Calculated properties

At the GGA-PBE level, cubic Bi1 Hf2 K1 O6 in Fm-3m shows a mass per unit volume of 8.167 g/cm3, a mean nearest-neighbour distance of 2.245 Å, a unit-cell parameter a of 8.292 Å and a shortest interatomic distance involving Bi of 2.932 Å.
At the GGA-PBE level, hexagonal Al1 C2 Cd1 Zr4 in P-6m2 shows a mass per unit volume of 6.112 g/cm3, a mean nearest-neighbour distance of 2.506 Å, a unit-cell parameter a of 3.326 Å, a length of lattice vector c of 14.98 Å and an average nearest-neighbor distance at the 3-coordinate Zr site of 2.295 Å.